r2SCAN on HSE06 geometries run on monoclinic HfO2, Sn-Sn pair (Sn_Hf–Sn_Hf), charge +1, spin 1/2, about C1 symmetry, nucleus: O with 3 Hf at 2.03 to 2.16 Å, 2.83 Å from the atom with the most spin (remark: in a test radical the isotropic part was over 25% off the all-electron value) finished: ¹⁷O isotropic hyperfine coupling constant = -8.88 MHz, ¹⁷O anisotropic HFCC A_aniso (A∥ = A_iso + 2A_aniso) = -9.92 MHz
r2SCAN on HSE06 geometries run on m-ZrO2, Sc-H pair (Sc_Zr–H_i), charge +1, spin 1/2, about C1 symmetry, nucleus: O with 1 H at 1.85 Å, 2 Zr at 2.07 to 2.20 Å and 1 Sc at 2.11 Å, 2.68 Å from the atom with the most spin (remark: a lower, rearranged state exists; in a test radical the isotropic part was over 25% off the all-electron value) finished: ¹⁷O isotropic hyperfine coupling constant = -20.1 MHz, ¹⁷O anisotropic HFCC A_aniso (A∥ = A_iso + 2A_aniso) = -16.8 MHz
PBEsol on HSE06 geometries run on alpha-Al2O3 in R-3c, Co on Al's site, charge -1, spin 3/2, about C3 symmetry, nucleus: O with 3 Al at 1.81 to 1.93 Å and 1 Co at 2.14 Å, 2.14 Å from the atom with the most spin, mean of 3 alike finished: ¹⁷O isotropic hyperfine coupling constant = -13.2 MHz, ¹⁷O anisotropic HFCC A_aniso (A∥ = A_iso + 2A_aniso) = -3.64 MHz, e²qQ/h for ¹⁷O = 2.15 MHz, site spin magnetisation (Voronoi-cell integration) = 0.060 electrons